| compound | space group | system | functional | remark | result |
|---|---|---|---|---|---|
| CaCu5-type LaCu₅ | P6/mmm, hexagonal | no grain boundaries, completely diffuse surface scattering, orientation average | r2SCAN + a Boltzmann size-effect model | not checked against measurements; its bulk resistivity comes from a calculation that missed its lab check; the phonons aren't converged | 295 K resistivity of a 5 nm-thick film 39.6 micro-ohm cm; 295 K resistivity of a 10 nm-thick film 33.3 micro-ohm cm; 295 K resistivity of a 20 nm-thick film 30.1 micro-ohm cm; 295 K resistivity of a 50 nm-thick film 28.4 micro-ohm cm |
| amorphous InGaZnO4 of low density (5.24 g/cm³) | - | Zn atom (bonded to 4 O; 2.47 Å from the defect) at interstitial H (charge +1; as a hydroxyl; nearest metals Zn at 2.5 Å, Zn at 2.6 Å, Zn at 2.6 Å, In at 2.7 Å and In at 3.2 Å) | LAK on r2SCAN geometries | such values missed their lab check; a learned potential made the glass; includes a lasting rearrangement of the glass | QCC C_Q for Zn-67 18.6 MHz |
| one added water molecule (whole or as two hydroxyls) in amorphous In-Ga-Zn oxide (In:Ga:Zn = 2:3:1) | - | at a site beside a void where it rests at charge 0 as two hydroxyls, with O bonded to In at 2.09 Å, In at 2.21 Å, and O bonded to Zn at 1.94 Å, In at 2.14 Å, Fermi level at the conduction band minimum, against water vapour | hybrid DFT (HSE06) | a learned potential made the glass; not checked against measurements, and a related check on crystals missed; without dispersion; one site in one model | energy required to form the defect in charge state 0 -0.72 eV |
| 4H-SiC(0001̄) with all other surface sites terminated by H | - | reaction H(g) + SiH3* → SiH2* + H2(g) (abstraction by a radical) at a surface C atom, one C neighbour carrying H, 0.98 nm² slab cell | r2SCAN+rVV10 | the saddle may be that of another motion | ΔE_ZPE for the forward barrier from the adsorbed state -0.01 eV; zero-point vibrational energy (ZPVE) correction to the transition state energy with respect to the isolated reactants 0.02 eV |
| La on Hf's site in a stack of monoclinic HfO2(010) between TiN(001) electrodes with 7.5 more O per nm² | - | 3.0 Å from the electrode's outer plane at interface 1, in the monoclinic HfO2, at a site bonded to 7 O, 9.4×10¹³ per cm² | LAK | one site in one model; includes another atom's leaving its site; includes a wider rearrangement of the stack; not checked against measurements | defect formation energy (DFE) at the electrode's E_F, w.r.t. La(dhcp) and Hf(hcp) 2.03 eV |
| gaseous Cu(OMe)2 | - | name: dimethoxocopper | ωB97M-V//ωB97X-D3(BJ) | not checked against measurements; a ground state's spin is unsure | adiabatic ionization energy 8.70 eV |
| amorphous TiO₂ surface bearing 4.1 OH groups per nm² | - | reaction [C4H9O3P]H* + MoO2Cl2 → [C4H9O3P]MoO2Cl* + HCl at a full inhibitor layer of butylphosphonic acid (bound by BuPO3H2 + OH* → PC4H10O3* + H2O; 3.4 per nm²), 1.46 nm² supercell, gas pressure 10 Pa | transition-state theory on rev-vdW-DF2//r2SCAN+rVV10 | not checked against measurements; a chelated product may be lower; from a constrained structure, not a true saddle; one patch of a glass that a learned potential made; the products lie above the transition state; the separated products may be too high; with estimated vibrations | log10(r_net / s⁻¹) per site at 250 °C, competing reactions neglected -2.0; log10(r_net / s⁻¹) per site at 400 °C, competing reactions neglected -1.1; log10(r_net / s⁻¹) per site at 550 °C, competing reactions neglected -0.6 |
| atomic I adsorbed on Ni/Si-terminated NiSi(010) (axes b < a < c) | - | - | RPBE//rev-vdW-DF2 | the same calculation in rev-vdW-DF2 missed its lab check | E_ad (negative = bound) -2.11 eV; energy of formation from HI(g) and H₂(g) -1.07 eV |
| substitutional N on the O site in amorphous In-Zn-O (In:Zn = 1:5) | - | on a fourfold-coordinated O site with Zn (1.96, 1.98, 2.00 Å) and In (2.23 Å) neighbors in the pristine host | DFT (r2SCAN) | a learned potential made the glass; not checked against measurements, and a related check on crystals missed; one site in one model; in a larger cell the conduction band may take its electrons | ε(1+/1−) − E_v 0.32 eV |
| Cu | Fm3̄m, cubic | substitutional-interstitial F-O pair (F on the Cu site), cell with 108 lattice sites, defect–defect distance 2.73 Å, 2 bridging host atoms, O 6-fold coordinated to Cu | DFT (r2SCAN) | - | shortest oxygen-copper distance 1.93 Å |
| Si at the Σ7 symmetric tilt GB with (321) boundary plane and [1̄11] rotation axis in fcc Rh | - | one solute per 0.81 nm² of boundary area | DFT (r2SCAN) | this method missed its lab check | segregation energy at the most stable site, relative to a substitutional site in bulk Rh (negative = favorable segregation) -0.86 eV |
| non-crystalline Ga-Zn oxide of metal composition Ga:Zn = 1:1 | - | Ga atom (bonded to 4 O; 3.78 Å from the defect) at an O vacancy holding one H (charge -1; as H on metal; the missing O was bonded to 2 Ga and 2 Zn; nearest metals Ga at 1.5 Å, Ga at 1.6 Å, Zn at 1.9 Å, Zn at 2.4 Å and Zn at 2.9 Å) | LAK on r2SCAN geometries | such values missed their lab check; a learned potential made the glass; metals trap two of the electrons, and in HSE06 such forms are almost never as stable as charge +1 | ⁷¹Ga C_Q -15.4 MHz |
| bare Mo(110) versus amorphous Si₃N₄ with surface densities of 4.3 nm⁻² NH₂ and 4.3 nm⁻² NH | - | initial uptake of MoO2Br2 after the inhibitor bis(dimethylamino)dimethylsilane (100 Pa; a full layer wherever it stays), precursor pressure at the surface 10 Pa | transition-state theory on r2SCAN+rVV10 (no better than guessing on published processes) | this method missed its lab check on sticking probabilities; first steps on ideal surfaces, not a film's selectivity; one patch of a glass that a learned potential made; the slab has a lower form; this approach missed its lab check on selectivity; uptake on Mo(110) is rough | log10 of the uptake rate ratio of Mo(110) to Si₃N₄ at 250 °C 0.0; log10 of the uptake rate ratio of Mo(110) to Si₃N₄ at 400 °C 0.0; log10 of the uptake rate ratio of Mo(110) to Si₃N₄ at 550 °C 0.2 |
| an O vacancy near the interface of orthorhombic Hf0.5Zr0.5O2(100) on amorphous Al2O3 | - | 0.0 Å into the amorphous Al2O3 from interface 1, total charge 0, reaction: among the atoms of the O vacancy + H2, a step that breaks Al-H and Al-H and forms Zr-H and Hf-H | r2SCAN + harmonic transition-state theory | one path at one site in one model; a more direct path may be much lower; a higher saddle may be missing; more than one step, with one saddle converged; the products have a lower arrangement; only H's modes are counted, with one too many at the saddle; no tunnelling; not checked against measurements | reverse H/D kinetic isotope effect at 125 °C 1.2; reverse H/D kinetic isotope effect at 400 °C 1.1 |
| polar o-HfO₂ co-doped on the cation sublattice with La (6.25%) and W (3.12%) | - | stress-free, single Hf₂₉La₂WO₆₄ special quasirandom structure, lowest-barrier path found without constraints for polarization reversal in 32 formula units | r2SCAN+rVV10 | not checked against measurements | polarization switching barrier 39.6 meV per formula unit |
| single hydrogen atom at an oxygen vacancy site in amorphous In-Ga-Zn oxide, cation ratio In:Ga:Zn = 4:1:1 | - | charge: +1, H–In bonds: 1.93 Å and 2.08 Å, nearest O to H: 2.81 Å | DFT (r2SCAN) | a learned potential made the glass; this method's wavenumbers just missed their lab check | maximum harmonic vibrational wavenumber of H 1250 1/cm; Bader charge on H -0.48 e |